Simulation summary

With r2SCAN + dilute-defect thermodynamics, we obtain for Mo on Al's site in Al5Mo (R-3c) (site of multiplicity 12 and symmetry 3.) (remark: not checked against measurements) an apparent defect formation energy at 300 °C, stoichiometric composition of 2.37 eV, an Arrhenius formation energy at 300 °C in Al-rich material (0.2 at.% excess Al) of 3.30 eV and an Arrhenius formation energy at 300 °C in Mo-rich material (0.2 at.% excess Mo) of -0.02 eV.